First-principles data

Within ωB97M-V/C-PCM//B3LYP-D4, the aqueous cleavage of the Si-N bond of SiF3-N(SiH3)2 (a cluster model of silicon nitride) by H3PO4 (no further explicit waters, etchant at 1 mol/L, associative path) (remark: this method missed its lab check; the change with temperature is unreliable; ωB97M-V's Si-N barriers are far below those from measured etch rates) is found to have a common logarithm of the transition-state theory (TST) rate per bond per second in 1 molar etchant at 80 °C of 4.8 and a common logarithm of the transition-state theory (TST) rate per bond per second in 1 molar etchant at 160 °C of 4.6.
Within PBE0-D3(BJ)/SMD//B3LYP-D4, the aqueous cleavage of the Si-O bond of SiH2(GeH3)-OH (a cluster model of SiGe) by water (helped by H3PO4) (3 further explicit waters, etchant at 1 mol/L, associative path) (remark: this method missed its lab check; the change with temperature is unreliable) is found to have a common logarithm of the transition-state theory (TST) rate per bond per second in 1 molar etchant at 80 °C of 2.7 and a common logarithm of the transition-state theory (TST) rate per bond per second in 1 molar etchant at 160 °C of 2.9.
acid hydrolysis of the Si–O bond in the SiO2 cluster model SiF3-OSiH3 by aqueous H3O⁺ (cluster-continuum, 1 added explicit waters, etchant at 1 M, addition–elimination via an adduct) was studied in PBE0-D3(BJ)/SMD//B3LYP-D4 (remark: this method missed its lab check; the change with temperature is unreliable; with so few waters the barrier may be far off), where its common logarithm of the transition-state theory (TST) rate per bond per second in 1 molar etchant at 80 °C equals -4.8 and its common logarithm of the transition-state theory (TST) rate per bond per second in 1 molar etchant at 160 °C equals -3.2.
Within r2SCAN-D4/SMD//B3LYP-D4, Sn–O bond cleavage in Sn(OH)3-OSn(OH)3 (a cluster model of SnO2) by HF2⁻ in aqueous solution (plus 2 explicit H2O, etchant conc. 1 M, route beginning with attachment of the incoming group to the metal) (remark: this method missed its lab check; the change with temperature is unreliable; the metal has fewer neighbors than in many solids, so may react far more easily than its film; the metal may hold too few waters; ωB97M-V's barriers on metals are below measured ones; forms with a further bridge, which can be much lower, were left out) is found to have a common logarithm of the transition-state theory (TST) rate per bond per second in 1 molar etchant at 80 °C of 4.4.
water attack on cluster-modeled InAs (In(OH)2(H2O)-AsH2) with In-As bond rupture in aqueous solution (+6 explicit H2O, pure H2O, hydrolysis) was studied in PBE0-D3(BJ)/SMD//B3LYP-D4 (remark: this method missed its lab check; the change with temperature is unreliable; the metal has fewer neighbors than in many solids, so may react far more easily than its film; the metal may hold too few waters; ωB97M-V's barriers on metals are below measured ones), where its log10 of the Eyring rate constant per bond (s⁻¹) in pure water at 80 °C equals -0.2 and its log10 of the Eyring rate constant per bond (s⁻¹) in pure water at 160 °C equals 1.4.
the aqueous cleavage of the Si-O bond of Si-OH at a bridgehead of the cage Si(OSiH2O)3SiH (a cluster model of SiO2) by acid hydrolysis with H3O⁺ (3 extra explicit H2O, [etchant] = 1 M, associative pathway) was studied in ωB97M-V/C-PCM//B3LYP-D4 (remark: this method missed its lab check; the change with temperature is unreliable; probably too high, as the hydronium must stay beside the bond), where its common logarithm of the transition-state theory (TST) rate per bond per second in 1 molar etchant at 80 °C equals -1.8 and its common logarithm of the transition-state theory (TST) rate per bond per second in 1 molar etchant at 160 °C equals -1.0.
Within r2SCAN-D4/SMD//B3LYP-D4, the aqueous cleavage of the Si-N bond of Si(OH)3-NHSi(NH2)3 (a cluster model of silicon nitride) by acid hydrolysis with H3O⁺ (3 further explicit waters, etchant at 1 mol/L, associative path) (remark: this method missed its lab check; the change with temperature is unreliable; ωB97M-V's Si-N barriers are far below those from measured etch rates) is found to have a common logarithm of the transition-state theory (TST) rate per bond per second in 1 molar etchant at 80 °C of 4.6 and a common logarithm of the transition-state theory (TST) rate per bond per second in 1 molar etchant at 160 °C of 6.0.
Within r2SCAN-D4/SMD//B3LYP-D4, HF/H3O⁺-mediated Hf–O bond cleavage in Hf(OH)3–OY(OH)2(H2O) in water, a cluster model of doped or mixed HfO2 (1 M pre-complexed etchant, +3 explicit H2O, new metal-ligand bond forms first) (remark: this method missed its lab check; the change with temperature is unreliable; the metal has fewer neighbors than in many solids, so may react far more easily than its film; the metal may hold too few waters; ωB97M-V's barriers on metals are below measured ones; forms with a further bridge, which can be much lower, were left out) is found to have a log10 of the Eyring rate constant per bond (s⁻¹) at 80 °C and 1 M preassociated etchant of 6.3.
Within LC-ωPBE-D3(BJ)/SMD//B3LYP-D4, acid hydrolysis of the W–O bond in the WO3 cluster model WO2(OH)-OWO2OH by aqueous H3O⁺ (cluster-continuum, 1 added explicit waters, etchant at 1 M, hydrolysis path) (remark: this method missed its lab check; the change with temperature is unreliable; rough, as its top isn't a saddle; the metal has fewer neighbors than in many solids, so may react far more easily than its film; the metal may hold too few waters; with so few waters the barrier may be far off; ωB97M-V's barriers on metals are below measured ones; forms with a further bridge, which can be much lower, were left out) is found to have a common logarithm of the transition-state theory (TST) rate per bond per second in 1 molar etchant at 80 °C of 4.5 and a common logarithm of the transition-state theory (TST) rate per bond per second in 1 molar etchant at 160 °C of 4.4.
the oxidation of the Ge–Si bond in GeH3-SiH3 (a cluster model of SiGe) by aqueous H2O2 in the presence of F⁻ (multi-step oxidation pathway, 3 extra explicit waters, 1 mol L⁻¹ pre-associated etchant) was studied in r2SCAN-D4/SMD//B3LYP-D4 (remark: this method missed its lab check; the change with temperature is unreliable; ωB97M-V's barriers for Ge and SiGe are far above those from measured etch rates), where its log10 of the Eyring rate constant per bond (s⁻¹) at 80 °C and 1 M preassociated etchant equals 2.2.
Within r2SCAN-D4/SMD//B3LYP-D4, Mo-O bond breaking by HF(aq) plus H3O⁺(aq) in MoO3 modeled as a MoO2(OH)-OMoO2OH cluster (1 M pre-complexed etchant, +3 explicit H2O, new metal-ligand bond forms first) (remark: this method missed its lab check; the change with temperature is unreliable; rough, as its top isn't a saddle; the metal has fewer neighbors than in many solids, so may react far more easily than its film; the metal may hold too few waters; ωB97M-V's barriers on metals are below measured ones; forms with a further bridge, which can be much lower, were left out) is found to have a log10 of the Eyring rate constant per bond (s⁻¹) at 80 °C and 1 M preassociated etchant of 7.3.
Si–N bond cleavage by aqueous OH⁻ in the silicon nitride cluster model Si(OH)3-NH2 (2 extra explicit H2O, [etchant] = 1 M, associative pathway) was studied in LC-ωPBE-D3(BJ)/SMD//B3LYP-D4 (remark: this method missed its lab check; the change with temperature is unreliable; ωB97M-V's Si-N barriers are far below those from measured etch rates), where its common logarithm of the transition-state theory (TST) rate per bond per second in 1 molar etchant at 80 °C equals 4.6.